First-principles data

At the PBE level, NiSi3P4 (I-42m) shows a calculated largest Eg near the Fermi energy of 0.278 eV and a calculated HOMO-LUMO gap of 0.278 eV.

At the HSE06@PBE level, a neutral Mo-on-W antisite in WMo3S7Se (P3m1) (48-atom cell) (remark: doubtful: the step to a band edge, which was taken from another method's bands, may not hold here) shows a calculated largest Eg near the Fermi energy of 1.118 eV and a calculated HOMO-LUMO gap of 1.118 eV.

According to AM05, zinc-blende aluminum nitride has a calculated largest Eg near the Fermi energy of 3.195 eV and a calculated HOMO-LUMO gap of 3.195 eV. As measured, it has a band gap of 5.34 eV (zinc blende, indirect).

At the PBE+D3(BJ) level, a neutral Hf-on-Ti antisite in Hf2TiS6 (P-3m1) (36-atom cell) shows a calculated largest Eg near the Fermi energy of 0.279 eV and a calculated HOMO-LUMO gap of 0.279 eV.